Calculated properties

We ran PBEsol on Zn2Pb4Se3Te3 [C2/m, #12] (at 1.5 GPa) and found that its volume is 26.5 Å³/atom.
When C22H2F10O2Se3 [P-1, #2] is calculated with optB86b-vdW, the calculated band gap is 1.52 eV.
When NpCs2Br6 [Fm-3m, #225] is calculated with LDA+U, the largest spin moment on one atom is 3.446 μB.
We ran r2SCAN on Al2In3As3Sb2 [Imm2, #44] and found that its energy of formation is -0.35 eV/atom.
When Nb4Se3S5 [Cm, #8] (Cm order with 50% unlike pairs) is calculated with r²SCAN+D3(BJ), the density of states within about 0.4 eV of the Fermi level is 0.521 states/eV per atom and the energy relative to the Cm order with 58% unlike pairs is 1.420 meV/atom.
When Ti3HfCN2 [P1, #1] (-1.6% uniaxial strain along [100]) is calculated with r2SCAN, the density of states within about 0.4 eV of the Fermi level is 0.329 states/eV per atom, the energy relative to the unstrained cell is 3.122 meV/atom and the uniaxial stress, positive in tension is -5.458 GPa.
We ran r2SCAN on Sc5SiSe4S [C2/m, #12] and found that its density of states within about 0.4 eV of the Fermi level is 0.240 states/eV per atom.
We ran HSE06 on GeIn4STe6 [P-3m1, #164] (-3% biaxial strain in the (0001) plane) and found that its density of states within about 0.4 eV of the Fermi level is 0.200 states/eV per atom.
We ran PBEsol on Co3PtNb2 [R-3m, #166] and found that its volume is 13.2 Å³/atom.
We ran HSE06+D3 on CHCl3 [P6_3, #173] (at 3 GPa) and found that its volume is 17.5 Å³/atom.
When AgTa3 [Pm-3n, #223] is calculated with r2SCAN, the density of states within about 0.2 eV of the Fermi level is 1.447 states/eV per atom.
We ran r2SCAN on Cu3Y3CdMg2 [Amm2, #38] (-1.5% biaxial strain in the (001) plane) and found that its density of states within about 0.2 eV of the Fermi level is 0.743 states/eV per atom, its energy relative to the unstrained cell is 3.373 meV/atom and its mean in-plane stress, positive in tension is -1.634 GPa.
We ran r2SCAN on RbAlP [C2/m] (+0.8% uniaxial strain along [010]) and found that its volume is 26.0 Å³/atom.
We ran MACE-MPA-0 (machine-learned potential) on Ni12Co3Fe [P4/mmm, #123] and found that its volume is 11.0 Å³/atom.
When Tl4Fe3Mn2 [P-3m1, #164] (at 12 GPa) is calculated with HSE06, the volume is 16.7 Å³/atom.
When La2Ru2SnSi [P4mm] is calculated with PBEsol, the energy of formation is -0.64 eV/atom.
When BeSe2 [Pnnm, #58] is calculated with PBEsol, the volume is 17.2 Å³/atom.
When Zr4Si2CN [P-3m1, #164] is calculated with MS1, the density of states within about 0.2 eV of the Fermi level is 0.350 states/eV per atom.
We ran PBEsol on RuNiSmGe2 [I-4m2, #119] and found that its lattice constant a is 4.019 Å, its lattice constant c is 10.53 Å, its density is 8.888 g/cm³, its mean distance to the nearest neighbour is 2.543 Å, its shortest distance from Sm to its first shell of neighbours is 3.139 Å and its longest distance from Sm to its first shell of neighbours is 3.312 Å.
We ran PBEsol on CuBr [P6_3mc, #186] (at 3 GPa) and found that its lattice constant a is 3.868 Å, its lattice constant c is 6.420 Å, its density is 5.727 g/cm³, its mean distance to the nearest neighbour is 2.372 Å and its mean distance from the Cu site to its 4 nearest neighbours is 2.382 Å. Experiment gives CuBr (hP4, P63mc) at ambient pressure a = 4.06 Å. Experiment gives CuBr (zincblende, F-43m) at ambient pressure a density of 5.17 g/cm³.
When NbV4Rh [F-43m] (+3% uniaxial strain along [001]) is calculated with PBEsol, the volume is 14.0 Å³/atom.
When In2Y3N5 [Immm, #71] is calculated with SevenNet-0 (machine-learned potential), the energy of formation is -0.96 eV/atom.
When Hg3MgSe2Te2 [Cmm2, #35] (on the lattice of MgCd3Se2Te2) is calculated with mBJ, the onset of strong absorption (10 per μm) is 2.077 eV, the reflectance at 589 nm is 30.27 %, the refractive index at 589 nm is 3.360, the refractive index at 193 nm is 2.259 and the extinction coefficient at 193 nm is 1.848.
We ran LDA on Mg4RbAs3 [P4/mmm, #123] and found that its calculated smallest direct gap is 1.199 eV.
When PdU2C2 [I4/mmm, #139] is calculated with HISS (remark: doubtful), the volume is 16.7 Å³/atom.
When CdCaBaAs2 [Cmc2_1, #36] is calculated with PET-MAD-S 1.6 (machine-learned potential), the bulk modulus is 43 GPa.
When W4Cr5 [P-3m1, #164] is calculated with PBEsol, the lattice constant a is 4.217 Å, the lattice constant c is 7.737 Å, the density is 13.87 g/cm³ and the mean distance to the nearest neighbour is 2.548 Å.
When NbY3O7 [Pnma, #62] (on the lattice of La3NbO7) is calculated with HSE06, the calculated smallest direct gap is 4.378 eV.
When OsS2Br12 [C2/m, #12] is calculated with r2SCAN (remark: doubtful), the mean electron mass is 1.83 m_e.
When Zn4Pd3Mn [P4/mmm, #123] (-2% biaxial strain in the (001) plane) is calculated with r2SCAN, the net moment is 0.41 μB/atom.
When NbLiN2 [R-3m, #166] is calculated with RPA@r²SCAN, the energy of formation is -0.74 eV/atom.
We ran MACE-MPA-0 (machine-learned potential) on Zn4NiZr5 [P4/mmm, #123] (-0.8% biaxial strain in the (001) plane) and found that its volume is 18.1 Å³/atom.